Calculated properties

With r2SCAN + spin-orbit coupling, we obtain for AlCrRh2 (space group Fm-3m, No. 225) a magnetic anisotropy constant of -1.34 MJ/m³ and a magnetic anisotropy energy of -0.45 meV per magnetic atom.

With r2SCAN + spin-orbit coupling, we obtain for Ti3Fe8Al (space group P3m1) a magnetic anisotropy constant of 0.048 MJ/m³ and a magnetic anisotropy energy of 0.0059 meV per magnetic atom.

Calculations on Cr3NiB2 (space group Fmm2) with r2SCAN + spin-orbit coupling yield a magnetic anisotropy constant of 0.26 MJ/m³ and a magnetic anisotropy energy of 0.030 meV per magnetic atom.

Calculations on Pd7Ru (space group Fm-3m, No. 225) with r2SCAN + spin-orbit coupling yield a magnetic anisotropy constant of 1.21 MJ/m³ and a magnetic anisotropy energy of 0.90 meV per magnetic atom.

With r2SCAN + spin-orbit coupling, we obtain for AlCr (space group P4/nmm, No. 129) a magnetic anisotropy constant of 0.28 MJ/m³ and a magnetic anisotropy energy of 0.047 meV per magnetic atom.

With r2SCAN + spin-orbit coupling, we obtain for Br8CrLi5 (space group Cmmm, No. 65) a magnetic anisotropy constant of 0.0087 MJ/m³ and a magnetic anisotropy energy of 0.018 meV per magnetic atom.

Calculations on Co2FeLa (space group R-3m, No. 166) with r2SCAN + spin-orbit coupling yield a magnetic anisotropy constant of 1.26 MJ/m³ and a magnetic anisotropy energy of 0.19 meV per magnetic atom.

Calculations on CoCrV4 (space group P4/mmm, No. 123) with r2SCAN + spin-orbit coupling yield a magnetic anisotropy constant of 0.044 MJ/m³ and a magnetic anisotropy energy of 0.0052 meV per magnetic atom.

Calculations on KMnVBr6 (space group C2/c) with r2SCAN + spin-orbit coupling yield a magnetic anisotropy constant of 0.0048 MJ/m³ and a magnetic anisotropy energy of 0.0042 meV per magnetic atom.

Calculations on NiPd2Pt6 (space group C2/m, No. 12) with r2SCAN + spin-orbit coupling yield a magnetic anisotropy constant of 0.070 MJ/m³ and a magnetic anisotropy energy of 0.058 meV per magnetic atom.

Calculations on Ga2Ni4V3 (space group P-3m1, No. 164) with r2SCAN + spin-orbit coupling yield a magnetic anisotropy constant of -0.10 MJ/m³ and a magnetic anisotropy energy of -0.017 meV per magnetic atom.

With r2SCAN + spin-orbit coupling, we obtain for CrO3Sr (space group P4/mbm, No. 127) a magnetic anisotropy constant of 0.20 MJ/m³ and a magnetic anisotropy energy of 0.069 meV per magnetic atom.

With r2SCAN + spin-orbit coupling, we obtain for SrCr2SnO6 (space group R3) a magnetic anisotropy constant of -0.082 MJ/m³ and a magnetic anisotropy energy of -0.029 meV per magnetic atom.

With r2SCAN + spin-orbit coupling, we obtain for CaF6MgMn (space group P-31c, No. 163) a magnetic anisotropy constant of -0.12 MJ/m³ and a magnetic anisotropy energy of -0.087 meV per magnetic atom.

With r2SCAN + spin-orbit coupling, we obtain for Ni6AlGe (space group P4/mmm) a magnetic anisotropy constant of 0.0033 MJ/m³ and a magnetic anisotropy energy of 0.0003 meV per magnetic atom.

Calculations on Cr2K3S6Sc (space group C2/m, No. 12) with r2SCAN + spin-orbit coupling yield a magnetic anisotropy constant of 0.0019 MJ/m³ and a magnetic anisotropy energy of 0.0015 meV per magnetic atom.

Calculations on AgFeZn6 (space group P4/mmm, No. 123) with r2SCAN + spin-orbit coupling yield a magnetic anisotropy constant of -0.15 MJ/m³ and a magnetic anisotropy energy of -0.10 meV per magnetic atom.

Calculations on Co3Ti2Zn (space group P4/mmm, No. 123) with r2SCAN + spin-orbit coupling yield a magnetic anisotropy constant of -0.20 MJ/m³ and a magnetic anisotropy energy of -0.031 meV per magnetic atom.

Calculations on Co8V (space group I4/mmm, No. 139) with r2SCAN + spin-orbit coupling yield a magnetic anisotropy constant of -0.43 MJ/m³ and a magnetic anisotropy energy of -0.030 meV per magnetic atom.

Calculations on K3O8V3 (space group P-3m1, No. 164) with r2SCAN + spin-orbit coupling yield a magnetic anisotropy constant of -0.089 MJ/m³ and a magnetic anisotropy energy of -0.11 meV per magnetic atom.

With r2SCAN + spin-orbit coupling, we obtain for GaMn4Ta3 (space group P4/mmm, No. 123) a magnetic anisotropy constant of -4.53 MJ/m³ and a magnetic anisotropy energy of -1.6 meV per magnetic atom.

Calculations on B2CrO4 (space group C2/c, No. 15) with r2SCAN + spin-orbit coupling yield a magnetic anisotropy constant of 0.12 MJ/m³ and a magnetic anisotropy energy of 0.043 meV per magnetic atom.

Calculations on Sc3MnC3 (space group Cmcm) with r2SCAN + spin-orbit coupling yield a magnetic anisotropy constant of 0.031 MJ/m³ and a magnetic anisotropy energy of 0.018 meV per magnetic atom.

With r2SCAN + spin-orbit coupling, we obtain for TaCoNiGa (space group F-43m) a magnetic anisotropy constant of 1.26 MJ/m³ and a magnetic anisotropy energy of 0.41 meV per magnetic atom.

With r2SCAN + spin-orbit coupling, we obtain for Fe2ZnC (space group R-3m) a magnetic anisotropy constant of -0.30 MJ/m³ and a magnetic anisotropy energy of -0.040 meV per magnetic atom.

With r2SCAN + spin-orbit coupling, we obtain for NiPd6V2 (space group Fmmm, No. 69) a magnetic anisotropy constant of 0.13 MJ/m³ and a magnetic anisotropy energy of 0.050 meV per magnetic atom.

Calculations on Fe4Co8GaSi3 (space group R-3m) with r2SCAN + spin-orbit coupling yield a magnetic anisotropy constant of -0.011 MJ/m³ and a magnetic anisotropy energy of -0.0011 meV per magnetic atom.

With r2SCAN + spin-orbit coupling, we obtain for CoNb (space group Cmcm, No. 63) a magnetic anisotropy constant of 0.062 MJ/m³ and a magnetic anisotropy energy of 0.011 meV per magnetic atom.

With r2SCAN + spin-orbit coupling, we obtain for ZrFeRhSi2 (space group I-4m2) a magnetic anisotropy constant of 0.54 MJ/m³.

With r2SCAN + spin-orbit coupling, we obtain for CeCo9Si4 (space group I4/mcm) a magnetic anisotropy constant of 0.16 MJ/m³, a magnetic anisotropy energy of 0.019 meV per magnetic atom, a magnetic anisotropy field of 0.54 T, a magnetic hardness parameter of 0.60 and a bound on the energy product of 111 kJ/m³.

Calculations on CrNbNi (space group Amm2, No. 38) with r2SCAN + spin-orbit coupling yield a magnetic anisotropy constant of 0.062 MJ/m³ and a magnetic anisotropy energy of 0.016 meV per magnetic atom.

With r2SCAN + spin-orbit coupling, we obtain for AgFe2Ni9 (space group P4/mmm, No. 123) a magnetic anisotropy constant of -0.16 MJ/m³ and a magnetic anisotropy energy of -0.012 meV per magnetic atom.